Computed values

Within rVV10, substitutional Te on the Se site (3-fold site) in Sb8Se3 (C2/m) (substituted fraction x = 1/9) is found to have a substitution energy of 0.24 eV.
PbSr3Te4(110) surface (P4/mmm) (film thickness 13.1 Å) was studied in vdW-DF2, where its CBM depth below vacuum equals 3.23 eV.
Within vdW-DF-C09, CrSb3SeS7 (R3m) is found to have an average DOS within approximately ±0.4 eV of the Fermi level of 0.304 states/eV per atom, a spin polarization P close to the Fermi level of -7.46 % and a highest spin magnetic moment among all atomic sites of 2.208 μ_B.
Within r²SCAN+rVV10, a 2D form of GeTe (R-3m) (N = 2 layers) is found to have a CBM depth below vacuum of 3.97 eV. Measurements on GeTe (R3m) find an electron affinity of 4.2 eV (2e+20 carriers per cm³, from Al-Al2O3-GeTe junction, tunnelling).
Within optB88-vdW, 1T-ZrTe2 (P-3m1) is found to have an average DOS within approximately ±0.4 eV of the Fermi level of 0.327 states/eV per atom.
Within r²SCAN+SOC, the (001) surface of Au8Sn (I4/mmm) (8.2 Å film) is found to have an electron work function of 4.97 eV.
Pt5MoV4 (P4/mmm) was studied in r²SCAN+SOC, where its average DOS within approximately ±0.2 eV of the Fermi level equals 0.666 states/eV per atom.
WOs2Sn (P4/mmm) was studied in r²SCAN-L, where its average DOS within approximately ±0.4 eV of the Fermi level equals 0.694 states/eV per atom.
WSr2O5 (C2) was studied in MACE-MPA-0 (machine-learned potential), where its incompressibility equals 56 GPa.
Within hybrid DFT (HSE06), a neutral Pb vacancy (site 2 of 6) in Pb2SSe (Cm) (36-atom cell, μ_i = μ_i(pure element)) (remark: doubtful: it includes the strain energy of another functional's geometry) is found to have an E_f of 2.61 eV.
RbCsBr2F2(110) surface (I4mm) (film thickness 11.8 Å) was studied in MS0 (remark: doubtful: it includes the strain energy of another functional's geometry), where its γ_surf equals 0.09 J m⁻².
Within hybrid DFT (HSE06), FeZr2Sc(100) surface (Pnma) (film thickness 9.4 Å) is found to have an electron work function of 3.37 eV.
NiYGeSi (Cmcm) was studied in DFT (r2SCAN), where its average DOS within approximately ±0.2 eV of the Fermi level equals 0.338 states/eV per atom.
Al4Co5Ti (P4/mmm) was studied in MACE-MPA-0 (machine-learned potential), where its formation enthalpy equals -0.57 eV atom⁻¹.
A neutral S interstitial in HfSTe (P21/m) (24-atom cell, from the pure elements) was studied in r²SCAN+D3(BJ)+SOC (remark: doubtful: it includes the strain energy of another functional's geometry), where its E_f equals 0.93 eV.
Within DFT (PBEsol), orthorhombic NiGe(010) surface (film thickness 3.4 Å) is found to have an electron work function of 4.86 eV.